DFT results

r2SCAN gives La2LiZnSi2 in P-6m2 an E<sub>f</sub> of -0.62 eV per atom.
PBEsol predicts that PbGe2Cl6 in C2/m has an E<sub>f</sub> of -0.92 eV per atom.
LDA predicts that Ta<sub>2</sub>ZnAl in I4/mmm has an E<sub>f</sub> of -0.11 eV per atom.
r2SCAN+D3(BJ) gives LaPdZn2Al in Imm2 an E<sub>f</sub> of -0.57 eV per atom.
LDA gives LaPt3Cu2 in P6/mmm (remark: doubtful: it includes the strain energy of another functional's geometry) an E<sub>f</sub> of -0.64 eV per atom.
RPA@r2SCAN predicts that W<sub>2</sub>Cr<sub>3</sub>Mo in Amm2 has an E<sub>f</sub> of 0.07 eV per atom.
GAM predicts that HfZrCdAg in P4mm has an E<sub>f</sub> of -0.04 eV per atom.
HSE06 gives NiSiS<sub>3</sub> in C2/m (remark: doubtful: it includes the strain energy of another functional's geometry) an E<sub>f</sub> of -0.70 eV per atom.
r2SCAN predicts that Ti2SO2 in C2 has an E<sub>f</sub> of -2.44 eV per atom.
PBEsol gives Ti6Zn2Al3In in I4mm an E<sub>f</sub> of -0.32 eV per atom.
r2SCAN+rVV10 predicts that IrRh5Ni3 in P31m has an E<sub>f</sub> of 0.05 eV per atom.
PET-OMat-S (machine-learned potential) predicts that ZrTiSi<sub>2</sub> in P2<sub>1</sub>/m has an E<sub>f</sub> of -0.83 eV per atom.
PBEsol predicts that PtAgCuAl in P42/mmc has an E<sub>f</sub> of -0.37 eV per atom.
PBEsol gives CdZn<sub>3</sub>O<sub>4</sub> in P-43m an E<sub>f</sub> of -1.33 eV per atom.
r2SCAN+D3(BJ)-ATM gives BeZn2STe2 in P63mc an E<sub>f</sub> of -0.64 eV per atom.
r2SCAN+D3(BJ) gives SrMg<sub>2</sub>Ti<sub>2</sub>O<sub>7</sub> in Imm2 (remark: doubtful: it includes the strain energy of another functional's geometry) an E<sub>f</sub> of -3.29 eV per atom.